Crystal	Space group	System	Functional	Remark	Result
ordered MnS0.5Te0.5	P3m1, No. 156	-	optB88-vdW	-	magnetic moment 0.00 μB per atom
Hg3Zn3SSe5	P3m1, No. 156	-	PBEsol	doubtful	lattice constant c 20.57 Å
YCo5	P6/mmm	-2.25% uniaxial strain along [0001]	SevenNet-0 (machine-learned potential)	-	energy relative to the unstrained cell 3.799 meV/atom; uniaxial stress, positive in tension -3.880 GPa
ordered AlP0.8As0.2	I-4, No. 82	uniaxially strained by +2.4% along [001], zero transverse strain	HSE06@PBE	-	theoretical band gap 2.21 eV